Computed values

With DFT-r2SCAN, we obtain for La2In3Ge2 [C2/m] a magnitude of CQ(Ge) of 31.5 MHz and a highest-frequency Ge NQR line of 5.04 MHz.
Calculations on Sr3Au4In2Ga2 [P-3m1] with DFT-r2SCAN yield a resistivity × MFP, worst axis of 22.3 ×10⁻¹⁶ Ω m².
Calculations on Ti2Nb4Zn3C3 [C2/c] with DFT-r2SCAN yield a density of states at the Fermi level of 0.56 per eV per atom.
Calculations on Rb2NpSbTe4 [P2/m] with r2SCAN+rVV10 yield an effective electron mass in the b direction of 0.15 m0, an electron effective mass in a direction tilted 7 degrees from the a axis of 0.35 m0 and an electron effective mass me* at 7° from the (001) normal of 0.64 m0.
Calculations on BaCaHg2F8 [I-4m2] with DFT-r2SCAN yield a cell volume per atom of 15.3 Å3/atom.
Calculations on V2OF5 [P1] with r2SCAN+U yield a dE_g/dP of -73.9 meV/GPa, a theoretical band gap volume deformation potential of 1.67 eV, a relative change in magnetic moment per unit volumetric strain, (dM/M)/(dV/V) of 0.10 and a bulk modulus B of 22.6 GPa.
With DFT-HSE06, we obtain for double perovskite Ba2YReO6 a theoretical Eg of 0.40 eV.
With DFT-r2SCAN, we obtain for Co3Pt [I4/mmm] a Pt magnetic moment of 0.35 μ_B.
Calculations on SrCa2Al6 [P6/mmm] with DFT-r2SCAN yield a stiffness coefficient c11 of 134 GPa, a stiffness coefficient c12 of 24.4 GPa, a stiffness coefficient c13 of 30.7 GPa, a stiffness coefficient c33 of 31.0 GPa and a stiffness coefficient c44 of 43.2 GPa.
With DFT-r2SCAN, we obtain for beta-LuAlB4 a principal EFG component Vzz at the Lu site of -2.80 ×10²¹ V/m², a η of the EFG at Lu of 0.35, a magnitude of CQ(Lu) of 236 MHz, a highest-frequency Lu NQR line of 50.0 MHz, a principal EFG component Vzz at the Al site of 0.70 ×10²¹ V/m² and a η of the EFG at Al of 0.05.
Calculations on Ca2IrInN [P4/mmm] with DFT-r2SCAN yield an ωp of 5.45 eV, an RMS Fermi velocity of 6.69 ×10⁵ m/s, a product of resistivity and mean free path of 11.9 ×10⁻¹⁶ Ω m², a minimum plasma frequency of 5.28 eV, a largest principal value of ωp of 5.78 eV and a ρ0λ along the best axis of 9.25 ×10⁻¹⁶ Ω m².
Calculations on Y9Al3O2 [P-3m1] with DFT-r2SCAN yield a net magnetization of 0.21 μB per atom.